{"formula": "tetragonal Ba2Se4Ti", "sg": "I4/mmm", "case": "(100) surface, 12.3 Å thick film", "xc": "v2-sregTM", "remark": "doubtful: the cell's symmetry or starting geometry may have kept it from a lower structure", "electron affinity [eV]": 4.28}
{"formula": "tetragonal Mg2RhZr", "sg": "I4/mmm", "case": "(100) surface, 6.4 Å thick film", "xc": "r2SCAN meta-GGA", "N(E) within ~0.2 eV of EF [states/eV per atom]": 0.898}
{"formula": "monoclinic Cd4S5Te3Zn4", "sg": "Cm", "xc": "Stillinger-Weber (force field)", "Hill shear modulus [GPa]": 33.93, "E_Hill [GPa]": 87.59, "maximum phonon frequency at Γ (simulation cell) [cm^-1]": 421.7, "mixing energy relative to CdZnTe2 and CdZnS2 in the P3m1 structure [meV atom⁻¹]": 27.62, "ν_VRH": 0.291, "aggregate compressional wave velocity VP [km s⁻¹]": 4.742}
{"formula": "rhombohedral C4HfV3", "sg": "R-3m", "case": "(11-20) surface, 4.5 Å thick film", "xc": "r2SCAN meta-GGA", "mean nearest-neighbor separation [Å]": 2.038, "slab thickness between the outermost nuclei [Å]": 3.145, "minimum interatomic distance [Å]": 1.945}
{"formula": "cubic Ba2O6RuSn", "sg": "Fm-3m", "xc": "SOGGA", "N(E) within ~0.4 eV of EF [states/eV per atom]": 0.382, "spin polarisation in the vicinity of the Fermi level [%]": -70.52, "max. atomic spin moment ms [Bohr magnetons]": 1.400}
{"formula": "orthorhombic CN", "sg": "Pnnm", "case": "substitutional Se on the N site (Se_N), site fraction 1/32", "xc": "optB88-vdW", "remark": "doubtful: it includes the strain energy of another functional's geometry", "substitution energy E_sub [eV]": 9.02}
{"formula": "cubic yttrium iridate (Y2Ir2O7)", "sg": "Fd-3m", "case": "substitutional F on the O site (F_O) (next to 2 Ir), site fraction 1/28", "xc": "DFT (PBEsol)", "substitution energy E_sub [eV]": -0.16}
{"formula": "MgMoO6Te", "case": "substitutional Ta on the Mo site (Ta_Mo) in a sheet, site fraction 1/4", "xc": "DFT (PBEsol)", "remark": "doubtful", "ionization energy [eV]": 7.69}
{"formula": "W2RuPt", "sg": "I4/mmm", "case": "neutral Pt-on-W antisite, 32-atom cell, from the pure elements", "xc": "r2SCAN meta-GGA", "E_form [eV]": 0.13}
{"formula": "tetragonal AsIn3P2", "sg": "I-4m2", "xc": "GFN1-xTB (tight binding)", "mean atomic volume [Å³ per atom]": 27.0}
{"formula": "tetragonal Cl6MnNaTl2", "sg": "I4/m", "xc": "DFT (PBEsol)", "max. atomic spin moment ms [Bohr magnetons]": 3.518}
{"formula": "rhombohedral LiLuTe2", "sg": "R-3m", "case": "(11-20) surface, 6.3 Å thick film", "xc": "mBEEF", "calculated Eg^dir [eV]": 1.078}
{"formula": "Ba2DySbS6", "sg": "Fm-3m", "xc": "r²SCAN+SOC", "magnetization M [μB/atom]": 0.50}
{"formula": "Ba3Zn4Si4", "sg": "Immm", "case": "neutral Zn interstitial, 33-atom cell, from the pure elements", "xc": "AM05", "remark": "doubtful: it includes the strain energy of another functional's geometry", "E_form [eV]": 1.26}
{"formula": "Au2GeBi2", "sg": "P-1", "case": "(100) surface, 7.9 Å film", "xc": "HSE12s", "N(E) within ~0.2 eV of EF [states/eV per atom]": 0.309}
{"formula": "tetragonal AsCuO4", "sg": "I41md", "case": "(110) surface, 9.0 Å thick film", "xc": "r²SCAN+D3(BJ)", "remark": "doubtful: it includes the strain energy of another functional's geometry", "surface energy γ [J/m^2]": 0.72}
{"formula": "Y3As2Bi", "sg": "P-3m1", "case": "(10-10) surface, 14.3 Å film", "xc": "r2SCAN meta-GGA", "N(E) within ~0.2 eV of EF [states/eV per atom]": 0.208}
{"formula": "rhombohedral BiNaRbTl", "sg": "R3m", "xc": "DFT (PBEsol)", "hole eff. mass (directional harmonic avg.) [m₀]": 0.369, "Hill shear modulus [GPa]": 7.78, "E_Hill [GPa]": 19.73, "elastic tensor component C11 [GPa]": 31.14, "elastic tensor component C12 [GPa]": 14.62}
{"formula": "rhombohedral cadmium bromide (CdBr2)", "sg": "R-3m", "case": "sheet, layer number N = 1", "xc": "HSE06+D3", "ionization energy [eV]": 8.10}
{"formula": "rhombohedral KLuO2", "sg": "R-3m", "case": "(11-20) surface, 10.1 Å thick film", "xc": "HSE06 hybrid DFT", "ionization energy [eV]": 4.45}
{"formula": "SiSSe", "sg": "P21/c", "xc": "HSE06+D3", "average distance between Si and its 4 nearest neighbours [Å]": 2.202}
{"formula": "D019 InTi3", "sg": "P63/mmc", "case": "substitutional Cd on the In site (Cd_In), site fraction 1/6", "xc": "r²SCAN+SOC", "N(E) within ~0.4 eV of EF [states/eV per atom]": 1.170}
{"formula": "tetragonal H4N2Sr", "sg": "I41/amd", "case": "(001) surface, 13.6 Å thick film", "xc": "DFT (PBEsol)", "calculated Eg [eV]": 1.98}
{"formula": "Cs2CuAuCl6", "sg": "I4/mmm", "xc": "r²SCANh", "calculated largest Eg near the Fermi energy [eV]": 2.322, "calculated ε(lowest unoccupied) − ε(highest occupied) [eV]": 0.729}
{"formula": "tetragonal Ge2NSc2Ti2", "sg": "I4/mmm", "case": "(100) surface, 4.0 Å thick film", "xc": "r2SCAN meta-GGA", "N(E) within ~0.2 eV of EF [states/eV per atom]": 0.844}
{"formula": "tetragonal CoRh2Sb", "sg": "I4/mmm", "case": "(100) surface, 7.9 Å thick film", "xc": "rVV10", "magnetization M [μB/atom]": 0.51}
{"formula": "anorpiment (arsenic trisulfide)", "case": "substitutional Si on the As site (Si_As) (site 1 of 4), site fraction 1/16", "xc": "evGW@r²SCAN", "calculated largest Eg near the Fermi energy [eV]": 1.943, "calculated ε(lowest unoccupied) − ε(highest occupied) [eV]": 1.943, "experiment": "undoped As2S3 (amorphous): optical gap = 2.41 eV (295 K, Tauc plot)"}
{"formula": "delta-Al3Ni2", "case": "substitutional Pt on the Al site (Pt_Al) (6-fold site), site fraction 1/18", "xc": "DFT (PBEsol)", "N(E) within ~0.4 eV of EF [states/eV per atom]": 0.381}
{"formula": "monoclinic Ag8Au2Zn", "sg": "C2/m", "case": "(001) surface, 12.3 Å thick film", "xc": "GAM", "N(E) within ~0.2 eV of EF [states/eV per atom]": 0.276}
{"formula": "monoclinic AuBa2N2", "sg": "C2/c", "case": "(010) surface, 8.5 Å thick film", "xc": "HSE06 hybrid DFT", "calculated Eg^dir [eV]": 0.376}
{"formula": "tetragonal CoTa2", "sg": "I4/mcm", "case": "(100) surface, 9.1 Å thick film", "xc": "r2SCAN meta-GGA", "surface energy γ [J/m^2]": 3.18}
{"formula": "triclinic BiO5PPb", "sg": "P-1", "xc": "MACE-MPA-0 (machine-learned potential)", "mean atomic volume [Å³ per atom]": 16.1}